Calculated properties

According to DFT-r2SCAN, SbInTe₂ (R-3m) (remark: without LO-TO splitting) has an ω_max(Γ) of 124 cm-1.
At the DFT-r2SCAN level, Na₂ZrO₃ (C2/c) (keeping the Na₂TiO₃ lattice) (remark: without LO-TO splitting) shows an ω_max(Γ) of 772 cm-1.
According to MEAM (force field), MnCoNi₁₀ (C2/m) (remark: without LO-TO splitting) has an ω_max(Γ) of 320 cm-1.
At the DFT-r2SCAN level, Cd4ZnSeTe4 (I-4m2) (-0.75% biaxial strain in the (001) plane) (remark: without LO-TO splitting) shows an ω_max(Γ) of 185 cm-1.
According to PET-MAD-S 1.6 (machine-learned potential), Ra₂Zn₄AsP₃ (Amm2) (remark: without LO-TO splitting) has an ω_max(Γ) of 281 cm-1.
At the SevenNet-0 (machine-learned potential) level, Hf₄CN (Cmmm) (remark: without LO-TO splitting) shows an ω_max(Γ) of 497 cm-1.
According to DFT-r2SCAN, Fe5Ir (C2/m) (remark: without LO-TO splitting) has an ω_max(Γ) of 323 cm-1.
At the MACE-MPA-0 (machine-learned potential) level, In₄BiSb₃ (P-43m) (+0.8% uniaxial deformation along [001]) (remark: without LO-TO splitting) shows an ω_max(Γ) of 168 cm-1.